Computed values

We ran DFT-LDA on tetragonal In$_2$ZnTe$_4$ (space group I$\bar{4}$) (at 6 GPa) and found that its reciprocal of the direction-averaged inverse hole effective mass is 0.137 mₑ.